formula; symmetry; case; functional; remark; result
GeBi2Te4; -; two-dimensional crystal, strained +2% along both in-plane axes; PBE; doubtful; ionization energy 5.37 eV
rhombohedral La2PbTiO6; R-3; -; LDA; -; hole mass (harmonic mean over directions) 0.815 m_e
rhombohedral LaTaP2Cl2; R-3m; external pressure of 6 GPa; PBE; -; change in volume -9.269 %
rhombohedral In2SeS; R3m; -; PET-OMAD-S+D3(BJ) (machine-learned potential); -; bulk modulus 35 GPa
InVTe3; P3m1; -1% biaxial strain in the (0001) plane; PBE+D3(BJ); -; "lattice constant a 4.069 Å; lattice constant c 10.10 Å; density 6.287 g/cm³; mean distance to the nearest neighbour 2.762 Å; shortest distance from Te to its first shell of neighbours 2.742 Å; longest distance from Te to its first shell of neighbours 2.790 Å"
trigonal ScInGaN3; P3m1; ε_[1-100] = +0.75%, uniaxial; PET-MAD-S 1.6 (machine-learned potential); -; "energy relative to the unstrained cell 0.385 meV/atom; uniaxial stress, positive in tension 1.254 GPa"
trigonal Hf4S7Se; P3m1; -; PET-MAD-S 1.6+D3(BJ) (machine-learned potential); -; "shear modulus (Hill average) 23.24 GPa; Young's modulus (Hill average) 57.25 GPa; elastic constant C11 135.8 GPa; elastic constant C12 26.44 GPa; elastic constant C13 9.25 GPa; elastic constant C33 33.22 GPa"
orthorhombic VOCl; Pmmn; -0.8% isotropic strain within the (001) plane; rev-vdW-DF2; -; net magnetic moment 0.67 μB/atom
monoclinic PtPd3Ge2Si2; Pm; -; PET-MAD-S 1.6 (machine-learned potential); -; volume 15.6 Å³/atom
trigonal In3GaTeSe3; P3m1; +1.2% isotropic strain within the (0001) plane; PBE+D3(BJ); -; volume 29.9 Å³/atom
VNbO5; Pm; -; PBEsol; -; volume 12.3 Å³/atom
Zn4S3Se; P3m1; +2% uniaxial strain along [0001], other dimensions held; HSE06@PBE; -; calculated band gap 2.74 eV